Calculated properties

Task: estimate the r²SCAN result for Sc4ZrIn3 (I4/mmm, no. 139).
Answer: net magnetic moment 0.00 μB per atom

Q: What does r²SCAN give for Li2OsO4 (P-1)?
A: The net magnetic moment is 0.00 μB per atom.

Q: What does r2SCAN+U give for Sr3TiTaO7 (Imm2, no. 44)?
A: The net magnetic moment is 0.06 μB per atom.

Task: estimate the r²SCAN result for MnPd6Cu5 (Cmmm, no. 65).
Answer: net magnetic moment 0.00 μB per atom

Q: What does r2SCAN+rVV10 give for La2Mn2Se5 (Ima2, no. 46)?
A: The net magnetic moment is 0.00 μB per atom.

Task: estimate the r2SCAN+U+rVV10 result for KV2Br8 (C2/m, no. 12).
Answer: net magnetic moment 0.27 μB per atom

Q: What does r²SCAN give for Sr2ZrNbO6 (P4/mmm, no. 123)?
A: The net magnetic moment is 0.00 μB per atom.

Q: What does r²SCAN give for V2NiRh (P4/mmm, no. 123)?
A: The net magnetic moment is 0.00 μB per atom.

Task: estimate the r2SCAN+U result for Ti10O13 (C2/m, no. 12).
Answer: net magnetic moment 0.00 μB per atom

Task: estimate the r²SCAN result for Ti2CrCoIr2Ga2 (P-4m2, no. 115).
Answer: net magnetic moment 0.12 μB per atom

Task: estimate the r2SCAN+rVV10 result for Ag3ReI2Cl6 (C2/m, no. 12).
Answer: net magnetic moment 0.17 μB per atom

Task: estimate the r2SCAN+rVV10 result for SrLa2As2 (P4/mbm).
Answer: net magnetic moment 0.00 μB per atom